{"formula": "TiSnS2Se2", "sg": "P3m1, trigonal", "xc": "DFT (LDA)", "remark": "doubtful: it includes the strain energy of another functional's geometry", "ΔHf [eV atom⁻¹]": -0.81}
{"formula": "BiSbS3", "case": "sheet", "xc": "PBE+D3", "ΔHf [eV atom⁻¹]": -0.31}
{"formula": "tetragonal SrSnO3", "sg": "I4/mcm", "xc": "DFT-r2SCAN", "ΔHf [eV atom⁻¹]": -2.48}
{"formula": "YSc2Ga3N6", "sg": "Cm, monoclinic", "xc": "DFT-PBE", "remark": "doubtful: it includes the strain energy of another functional's geometry", "ΔHf [eV atom⁻¹]": -0.85}
{"formula": "Ca4Co5AsP4", "sg": "Cmcm", "xc": "DFT-PBE", "ΔHf [eV atom⁻¹]": -0.70}
{"formula": "CaMg", "sg": "Imma", "xc": "MS2", "remark": "doubtful: it includes the strain energy of another functional's geometry", "ΔHf [eV atom⁻¹]": 0.04}
{"formula": "AgNSe2", "sg": "Imm2", "xc": "r²SCAN+D3(BJ)", "ΔHf [eV atom⁻¹]": 0.54}
{"formula": "TaVN2", "sg": "Imm2", "xc": "DFT-r2SCAN", "remark": "doubtful: it includes the strain energy of another functional's geometry", "ΔHf [eV atom⁻¹]": -1.34}
{"formula": "BaReBi2", "sg": "I-4m2, tetragonal", "xc": "SevenNet-l3i5 (machine-learned potential)", "ΔHf [eV atom⁻¹]": -0.05}
{"formula": "ordered GaSe0.75S0.25", "sg": "P3m1, trigonal", "xc": "optB88-vdW", "ΔHf [eV atom⁻¹]": -0.66}
{"formula": "Ag7CuNi4Sn4", "sg": "Pm, monoclinic", "xc": "DFT-PBE", "ΔHf [eV atom⁻¹]": 0.02}
{"formula": "RuWO5", "sg": "Amm2, orthorhombic", "xc": "DFT-PBEsol", "ΔHf [eV atom⁻¹]": -1.65}